Simulation summary

Task: estimate the revTPSS result for NiRu2Fe2 (space group I4mm, #107) (remark: doubtful: it includes the strain energy of another functional's geometry).
Answer: formation energy 0.1 eV/atom

Q: What does DFT-r2SCAN give for TaScCa2O6 (space group I4/m, #87) (remark: doubtful: it includes the strain energy of another functional's geometry)?
A: The formation energy is -3.5 eV/atom.

Task: estimate the DFT (LDA) result for ZrV2SSe5 (space group P3m1) (remark: doubtful: it includes the strain energy of another functional's geometry).
Answer: formation energy -0.9 eV/atom

Q: What does DFT-PBE give for Al2Ti (space group I4/mmm, #139)?
A: The formation energy is -0.3 eV/atom.